DFT results

According to r2SCAN+D3(BJ), a neutral Se interstitial in Bi2Sb2Se3Te3 [C2/m] (calculated in a cell of 30 atoms) has a maximum atomic displacement in the host lattice of 0.874 angstrom.